{"compound": "L10 titanium monoaluminide", "system": "Rh dopant on a Ti site (RhTi), 25% Rh-doped", "method": "DFT-LDA", "density of states within about 0.4 eV of the Fermi energy [states/eV per atom]": 0.785}
{"compound": "Zr₂YN₃", "space_group": "No. 164", "system": "(101̄0) face, 14.2 Å thick", "method": "PET-MAD-S 1.6 (machine-learned potential)", "surface formation energy [J/m2]": 2.77}
{"compound": "AlAu₂", "system": "film with its surfaces parallel to the (110) planes, slab thickness of about 8 Å", "method": "vdW-DF3-opt2", "remark": "doubtful", "work function Φ [eV]": 4.87}
{"compound": "AuTi₆As₂", "space_group": "No. 189", "system": "(101̄0) face, 18.2 Å thick", "method": "DFT (PBEsol)", "density of states within about 0.2 eV of the Fermi energy [states/eV per atom]": 1.067}
{"compound": "disodium trithiocarbonate", "space_group": "No. 15", "system": "Mg dopant on a Na site (MgNa), substituted fraction x = 1/12", "method": "vdW-DF2", "calculated largest eigenvalue gap in the neighborhood of the Fermi level [eV]": 1.207, "calculated electronic gap between occupied and empty levels [eV]": 0.000}
{"compound": "BiInCuCo", "space_group": "No. 31", "method": "DFT (PBEsol)", "density of states within about 0.4 eV of the Fermi energy [states/eV per atom]": 0.668, "Hill-averaged shear modulus GH [GPa]": 40.82, "VRH Young's modulus [GPa]": 108.3, "Voigt-Reuss-Hill Poisson ratio ν_VRH": 0.327, "longitudinal wave velocity of the polycrystalline aggregate [km/s]": 3.861, "S-wave velocity of the polycrystalline material [km/s]": 1.957}
{"compound": "AuBa₂Si", "space_group": "No. 160", "system": "(112̄0) face, 4.4 Å thick", "method": "HSE06 hybrid DFT", "calculated band gap [eV]": 0.00}
{"compound": "InAu₅Mn", "space_group": "No. 123", "system": "neutral vacant Mn site (VMn), simulation box of 28 atoms", "method": "DFT (PBEsol)", "density of states within about 0.4 eV of the Fermi energy [states/eV per atom]": 0.413, "spin polarization around the Fermi energy [%]": -18.88, "net μ_spin per cell [μ_B]": 13.47, "largest atomic spin magnetic moment [μ_B]": 4.188}
{"compound": "BaPbCa₂SbBiS", "space_group": "No. 107", "method": "MACE-MPA-0 (machine-learned potential)", "ΔHf [eV/atom]": -1.00}
{"compound": "Zn8SSe7", "space_group": "P1", "system": "neutral Se vacancy (site 1 of 5), 32-atom cell, from the pure elements", "method": "r2SCAN meta-GGA", "defect formation energy [eV]": 3.87}
{"compound": "BaH₂O₇Cl₂", "space_group": "No. 15", "system": "Se dopant on a Cl site (SeCl), substituted fraction x = 1/4", "method": "AM05", "remark": "doubtful: it includes the strain energy of another functional's geometry", "energy of substitution [eV]": -1.45}
{"compound": "SnPtO4", "space_group": "I41md", "method": "HISS", "calculated largest eigenvalue gap in the neighborhood of the Fermi level [eV]": 3.771, "calculated electronic gap between occupied and empty levels [eV]": 3.771}